DFT results

DFT-PBEsol run on monoclinic In2PSb (C2, No. 5), (100) slab, film 4.4 angstroms in thickness finished: calculated smallest valence-to-conduction band gap at the same k-point = 1.446 eV
hybrid DFT (HSE06) run on tetragonal Y2Ge3N4O3 (P-421m, No. 113), (100) slab, film 3.9 angstroms in thickness finished: calculated smallest valence-to-conduction band gap at the same k-point = 2.989 eV